Q: What does HSE06 give for Be on Ga's site next to Hf on Ga's site in β-Ga2O3 (C2/m) (in its lowest form at each charge) (remark: not checked against measurements)?
A: The Ω_rel at q = 0 is -1.1 Å3, the rate of change of formation energy with (001) in-plane biaxial tensile strain at charge 0 is 8 meV/% and the strain coefficient of the formation energy for uniaxial stress along [100], tension positive, charge state q = 0 is -5 meV/%.

Task: estimate the HSE06 result for Hf on In's site next to Mg on In's site in bixbyite In2O3 (Ia-3) (in its lowest form at each charge) (remark: not checked against measurements).
Answer: V_rel (q = +1, EF = VBM) -4.4 Å3 and ΔV_rel (q = +1, EF = EC) 1.5 Å3

Task: estimate the r2SCAN result for Ga on Al's site next to a vacancy of O in theta-Al2O3 (C2/m) (in its lowest form at each charge) (remark: not checked against measurements).
Answer: V_rel (q = -1, EF = VBM) 2.7 Å3 and ΔV_rel (q = -1, EF = EC) -4.5 Å3

Q: What does HSE06 give for a complex of a substitutional Ge impurity at the Ga site and a substitutional Zn impurity at the Ga site (Ge_Ga–Zn_Ga) in hexagonal GaN (lowest formation energy configuration for each q) (remark: not checked against measurements)?
A: The Ω_rel at q = 0 is 0.4 Å3, the rate of change of formation energy with (001) in-plane biaxial tensile strain at charge 0 is -10 meV/%, the minimum ∂E_form/∂ε over orientations, uniaxial tension along [100] with lateral relaxation, charge state 0 is -8 meV/% and the rate of change of the formation energy with uniaxial-stress tensile strain along [100], q = 0, highest value over orientations is -1 meV/%.

Q: What does DD-r2SCAN give for a complex of a substitutional Al impurity at the Si site and a substitutional Sc impurity at the Si site (Al_Si–Sc_Si) in 4H-SiC (lowest formation energy configuration for each q) (remark: not checked against measurements)?
A: The V_rel (q = -1, EF = VBM) is 12.8 Å3, the ΔV_rel (q = -1, EF = EC) is 12.4 Å3, the gradient of formation energy against tensile biaxial strain, (001) plane, charge -1, p-type limit (EF at VBM) is -381 meV/%, the strain derivative of the defect formation energy for uniaxial stress along [100] (tensile strain positive), charge state -1, EF at the VBM, minimum over defect orientations is -157 meV/% and the max. dE_f/dε over orientations (uniaxial stress ∥ [100], tensile ε > 0, q = -1, EF = E_VBM) is -149 meV/%.

Q: What does r2SCAN give for In at an interstitial site (Inᵢ) in cubic ZnS (lowest-energy state along the hop path) (remark: a rival form or path lies close; not checked against measurements)?
A: The V_rel (q = +1, EF = VBM) is 32.9 Å3 and the ΔV_rel (q = +1, EF = EC) is 42.2 Å3.

Q: What does r2SCAN give for a substitutional Zr impurity at the Ga site (Zr_Ga) in zinc-blende GaAs (F4̄3m) (lowest formation energy configuration for each q)?
A: The Ω_rel at q = 0 is 14.1 Å3, the (dE_f/dε_∥)_min over orientations, (001) biaxial strain, tension positive, q = 0 is -88 meV/%, the largest (most positive or least negative) strain derivative of the formation energy among defect orientations, (001) biaxial tension, q = 0 is -44 meV/%, the minimum ∂E_form/∂ε over orientations, uniaxial tension along [110] with lateral relaxation, charge state 0 is -43 meV/% and the rate of change of the formation energy with uniaxial-stress tensile strain along [110], q = 0, highest value over orientations is -21 meV/%.

Task: estimate the r2SCAN result for a substitutional Ag impurity at the Ga site (Ag_Ga) in CuAu-type InGaAs₂ (ordered alloy, lowest-energy configuration for each charge state) (remark: the spin is unsure; not checked against measurements).
Answer: Ω_rel at q = 0 4.7 Å3, rate of change of formation energy with (001) in-plane biaxial tensile strain at charge 0 -125 meV/% and change in defect formation energy per % tensile strain, uniaxial stress along tetragonal [100], in charge state 0 -61 meV/%

Q: What does HSE06 give for Ga on Si's site next to N on O's site in alpha-quartz SiO2 (P3221) (in its lowest form at each charge) (remark: not checked against measurements)?
A: The V_rel (q = -1, EF = VBM) is 12.4 Å3 and the ΔV_rel (q = -1, EF = EC) is -4.4 Å3.

Task: estimate the DD-r2SCAN result for Na on Mg's site next to Sc on Mg's site in MgO (Fm-3m) (in its lowest form at each charge) (remark: not checked against measurements).
Answer: Ω_rel at q = 0 8.4 Å3, (dE_f/dε_∥)_min over orientations, (001) biaxial strain, tension positive, q = 0 -136 meV/%, largest (most positive or least negative) strain derivative of the formation energy among defect orientations, (001) biaxial tension, q = 0 -126 meV/%, minimum ∂E_form/∂ε over orientations, uniaxial tension along [110] with lateral relaxation, charge state 0 -64 meV/% and rate of change of the formation energy with uniaxial-stress tensile strain along [110], q = 0, highest value over orientations -59 meV/%

Task: estimate the HSE06 result for a complex of a substitutional N impurity at the P site and antisite P on the In sublattice (N_P–P_In) in cubic InP (F4̄3m) (lowest formation energy configuration for each q) (remark: the pair may not be bound).
Answer: V_rel (q = +2, EF = VBM) -28.0 Å3, ΔV_rel (q = +2, EF = EC) 0.4 Å3, lowest (most negative or least positive) strain derivative of the formation energy among defect orientations, (001) biaxial tension, charge state +2, Fermi level at the valence band maximum 67 meV/%, upper bound over defect orientations of the formation energy change per unit tensile biaxial strain in the (001) plane, charge +2, Fermi level at VBM 135 meV/%, strain derivative of the defect formation energy for uniaxial stress along [110] (tensile strain positive), charge state +2, EF at the VBM, minimum over defect orientations 0 meV/% and max. dE_f/dε over orientations (uniaxial stress ∥ [110], tensile ε > 0, q = +2, EF = E_VBM) 90 meV/%

Q: What does r2SCAN give for a substitutional Al impurity at the Zn site (Al_Zn) in sphalerite ZnTe (lowest formation energy configuration for each q) (remark: not checked against measurements)?
A: The V_rel (q = +1, EF = VBM) is 7.3 Å3, the ΔV_rel (q = +1, EF = EC) is 23.4 Å3, the gradient of formation energy against tensile biaxial strain, (001) plane, charge +1, p-type limit (EF at VBM) is -21 meV/% and the strain coefficient of the formation energy for uniaxial stress along [110], tension positive, charge state q = +1, EF = VBM is -10 meV/%.